{"formula": "FePI", "sg": "Pmn2₁", "case": "-2% [010] uniaxial strain", "xc": "MACE-MPA-0 (machine-learned potential)", "remark": "doubtful: it relaxed to a cell whose proportions differ from the given one's by over 8%", "lowest optical phonon frequency at Γ (imaginary shown as negative) [1/cm]": 66.31}
{"formula": "RuFe", "sg": "Cmmm", "xc": "PBE", "unit-cell parameter a [Å]": 2.862, "cell length b [Å]": 4.376, "lattice parameter c [Å]": 4.235, "D_calc [g/cc]": 9.824, "average nearest-neighbor distance [Å]": 2.556}
{"formula": "Al₄P₂AsSb", "sg": "Pmm2", "case": "[100] axis strained by +1.5%, remaining dimensions unchanged", "xc": "PBE", "average nearest-neighbor distance [Å]": 2.464, "shortest Al nearest-neighbour distance [Å]": 2.431, "distance from aluminum to the furthest atom in its first coordination sphere [Å]": 2.647}
{"formula": "TaNbW5Mo", "sg": "R3m", "xc": "r2SCAN+rVV10", "remark": "doubtful", "density of states within about 0.2 eV of the Fermi energy [states/eV per atom]": 0.360}
{"formula": "SnPtS₄", "sg": "P3m1", "case": "biaxial ε_∥ = +0.8%, (0001) plane", "xc": "PBE+D3(BJ)", "strain-induced change in total energy [meV/atom]": 1.474, "avg. in-plane stress (+ = tension) [GPa]": 1.427}
{"formula": "Ga₃P₂As", "sg": "Cc", "xc": "MACE-MPA-0+D3(BJ) (machine-learned potential)", "volume [A^3/atom]": 21.1}
{"formula": "Mg₃Hg₃Se₅S", "sg": "Cm", "case": "biaxial ε_∥ = +1%, (001) plane", "xc": "PBE", "strain-induced change in total energy [meV/atom]": 1.410, "avg. in-plane stress (+ = tension) [GPa]": 0.817}
{"formula": "Ge₂Si₅C₅", "sg": "Cm", "xc": "MACE-MPA-0 (machine-learned potential)", "remark": "doubtful: it relaxed to a cell whose proportions differ from the given one's by over 8%; without LO-TO splitting", "top zone-centre optical mode [1/cm]": 804}
{"formula": "CsBiO3", "sg": "Pm-3m", "xc": "PW91", "remark": "doubtful", "density of states within about 0.2 eV of the Fermi energy [states/eV per atom]": 0.657}
{"formula": "CsKGe₂Br₆", "sg": "Pm", "case": "-2% [100] uniaxial strain", "xc": "r²SCAN", "remark": "doubtful", "direction-averaged hole mass m_h (harmonic mean) [m_0]": 2.193}
{"formula": "8H-zinc sulfide", "sg": "P6₃mc", "case": "+2% (0001) biaxial strain, out-of-plane dimension fixed", "xc": "PBEsol", "conduction-band effective mass [m_0]": 0.16, "measured": "unstrained ZnS (hexagonal (C6v)): electron mass 0.28 m_e (single crystal)"}
{"formula": "FeNbSe4", "sg": "P2/m", "case": "at 2 GPa", "xc": "rev-vdW-DF2", "distance from iron to the furthest atom in its first coordination sphere [Å]": 2.457, "ΔV/V [%]": -4.557}
{"formula": "InScO₃", "sg": "R3c", "xc": "MACE-MPA-0 (machine-learned potential)", "G_VRH [GPa]": 71.38, "Young's modulus (Voigt–Reuss–Hill average) [GPa]": 186.7, "C11 [GPa]": 274.4, "C12 [GPa]": 134.2, "C13 [GPa]": 103.9, "C33 [GPa]": 234.2}
{"formula": "Ni₆AuCu₂Sn₃", "sg": "P-3m1", "case": "biaxial ε_∥ = +1%, (0001) plane", "xc": "PW91", "density of states within about 0.4 eV of the Fermi energy [states/eV per atom]": 0.552}
{"formula": "SrBaRu₂O₆", "sg": "P4/mmm", "case": "biaxial ε_∥ = -1%, (001) plane", "xc": "PBEsol", "remark": "doubtful", "strain-induced change in total energy [meV/atom]": 3.463}
{"formula": "Ni3In3Sb2", "sg": "Pmm2", "xc": "PBE", "D_calc [g/cc]": 7.479, "average nearest-neighbor distance [Å]": 2.627, "unit-cell parameter a [Å]": 4.636, "cell length b [Å]": 8.127, "lattice parameter c [Å]": 4.503, "average distance from the Ni site to its first coordination shell [Å]": 2.718}